According to r²SCAN+rVV10, wurtzite AlN with a pair of Sc atoms on Al sites at the 180° domain wall on (21-30) (IDB*, kink density 1 per 2.5 cells, wall displacement via kink migration, defect charge state q = 0, located at (0.333, 0.667, 0) and (-0.333, 0.333, -0.5) in the non-polar reference (parent) cell, wall coverage one per 82 Å²) has a minimum Sc bond length at the lowest-energy domain-wall site of 2.02 Å, a Bader charge of Sc at its most stable site at the domain wall of 1.88 e, a d_min(Sc) in the preferred domain of 2.03 Å and a Bader charge of Sc in its preferred domain of 1.88 e.
At the r²SCAN+rVV10 level, co-substituted Sc_Al–O_N pair at the 180° (10-10) DW in wurtzite-phase AlN (IDB*, zigzag orientation, q = +1, defect components at r_1 = (0.333, 0.667, 0) and r_2 = (0.667, 0.333, 0) (non-polar parent cell), wall cross-section 93 Å² per defect) shows a minimum Sc bond length at the lowest-energy domain-wall site of 1.99 Å, a Bader charge of Sc at its most stable site at the domain wall of 1.91 e, a minimum O bond length at the lowest-energy domain-wall site of 1.87 Å, a Bader charge of O at its most stable site at the domain wall of -1.71 e, a d_min(Sc) in the preferred domain of 2.01 Å and a Bader charge of Sc in its preferred domain of 1.90 e.